Calculated properties

## Si(111)-(2×2) with adatoms, clean, reaction GeCl4(g) → GeCl3* + Cl* (dissociative adsorption; GeCl3 goes to the Si rest atom and Cl to the Si adatom) at an adatom and the nearest rest atom (bare Si and bare Si), slab area 1.54 nm² per cell
RPBE//r²SCAN+rVV10 results
remark: not checked against measurements
energy of adsorption of the unreacted species (exothermic taken as negative): 0.22 eV
product energy relative to the isolated reactants: -2.01 eV

## α-cristobalite SiO2(101) with 4.9 Q3 silanols (single Si-OH) per nm², reaction O-SiH2Me* + O3 → O-SiH2(OOOMe)* (oxidant's insertion; following O-H* + SiH3Me → O-SiH2Me* + H2; the grafted Si is bonded to one O of the surface), periodic surface cell, 1.63 nm²
rev-vdW-DF2//r²SCAN+rVV10 results
remark: not checked against measurements
precursor-state adsorption energy before reaction (negative = bound): -0.25 eV
reaction energy ΔE, separated reactants → product: -2.75 eV

## β-Si3N4(0001) with 6.0 NH2 and 6.0 NH per nm², etch step (*N)2(*NH)Si(CF3) + HF(g) → (*N)2(*NH)SiF + CHF3(g) (HF replacing CF3), 1.50 nm² cell
HSE06-D3(BJ)//r²SCAN+rVV10 with a CCSD(T) cluster correction results
remark: not checked against measurements
adsorption energy of the pre-reaction complex (negative if exothermic): -0.50 eV
ΣE(isolated products) − ΣE(isolated reactants): -1.86 eV
ΔE_rxn from isolated reactants to adsorbed products (before desorption): -2.14 eV
desorption energy of the gas-phase product: 0.28 eV

## hydroxylated monoclinic HfO2(-111) with 2.3 singly coordinated (terminal) OH, 2.3 bridging OH and 2.3 H2O per nm², reaction O-H* + Ta(NMe2)5 → O-Ta(NMe2)4* + HNMe2 (first ligand exchange), periodic surface cell, 1.31 nm²
rev-vdW-DF2//r²SCAN+rVV10 results
remark: not checked against measurements
precursor-state adsorption energy before reaction (negative = bound): -0.73 eV
energy change on going from the separated reactants to the separated products: -0.39 eV
overall reaction energy at the best site found, separated reactants to separated products: -0.97 eV
energy of reaction from isolated reactants to adsorbed products, before any product desorbs: -0.94 eV
product desorption energy: 0.55 eV

## Ge(100)-2×1 with the dangling bond of every dimer atom saturated by one Br, etch step (*Ge)2GeBr2 + H2O(g) → (*Ge)GeBr2(OH) + *GeH (H2O breaking the Ge-Ge back bond; once the site has reacted with 1 Br2), supercell cross-section 1.28 nm²
rev-vdW-DF2//r²SCAN+rVV10 results
remark: not checked against measurements; includes the strain of a crowded layer; one ligand starts as a bridge to another atom
adsorption energy of the pre-reaction complex (negative if exothermic): -0.28 eV

## fluorine-passivated wurtzite ZnO(10-10) with 11.9 fluorine atoms per nm², ligand transfer F* + AlF(CH3)2 → CH3* + AlF2(CH3), which hands CH3 to a top Zn atom (originally bonded to 4 F and 1 O), 1.34 nm^2 surface supercell
HSE06-D3(BJ)//r²SCAN+rVV10 results
remark: not checked against measurements; the surface is metastable, as it has a lower form
adsorption energy of the unreacted molecule (negative = exothermic): -1.69 eV
energy change of reaction, separated reactants to products after desorption: -0.41 eV
energy of reaction from the isolated reactants to the adsorbed products, without desorption: -2.05 eV
E_des of the gaseous product: 1.63 eV
reaction energy ΔE = E(separated products) − E(separated reactants), lowest-energy surface structure found: -0.47 eV

## otherwise H-passivated C(110) diamond surface, reaction B(CH3)3(g) → B(CH3)2* + CH3* (dissociative adsorption) at two bonded surface atoms (bare C and bare C), periodic surface cell, 1.07 nm²
r²SCAN+rVV10 results
remark: not checked against measurements
precursor-state adsorption energy before reaction (negative = bound): -0.44 eV
reaction energy ΔE, separated reactants → product: -0.69 eV

## clean AlSb(110) surface, reaction Zn(C2H5)2(g) → ZnC2H5* + C2H5* (dissociative adsorption; ZnC2H5 goes to the Sb atom and C2H5 to the Al atom) at two bonded surface atoms (bare Al and bare Sb), periodic surface cell, 1.61 nm²
ωB97M-V//r²SCAN+rVV10 results
remark: not checked against measurements
precursor-state adsorption energy before reaction (negative = bound): -1.29 eV
reaction energy ΔE, separated reactants → product: -1.77 eV

## clean Si(001)-(2×1), reaction Ge2H6(g) → Ge2H5* + H* (dissociative adsorption) at neighbouring atoms of two dimers in one row (bare Ge and bare Ge), periodic surface cell, 2.36 nm²
RPBE//r²SCAN+rVV10 results
remark: not checked against measurements
precursor-state adsorption energy before reaction (negative = bound): 0.01 eV

## OH-terminated α-Al2O3(0001) with a bridging-OH coverage of 15.3 per nm², reaction O-H* + Ga2Cl6 → O-Ga2Cl5* + HCl (first ligand exchange), periodic surface cell, 1.37 nm²
ωB97M-V//r²SCAN+rVV10 results
remark: not checked against measurements; a bond of the adsorbed molecule has already changed
precursor-state adsorption energy before reaction (negative = bound): -2.51 eV

## adsorbate-free bixbyite In2O3(111), etch step *InCl2 + HCl(g) → *InCl2-Cl + H (on 1 O) (HCl splitting its H-Cl bond; once the site has reacted with 2 HCl), supercell cross-section 1.78 nm²
r²SCAN+rVV10 results
remark: not checked against measurements; the reference surface relaxed to a lower form
adsorption energy of the pre-reaction complex (negative if exothermic): -0.60 eV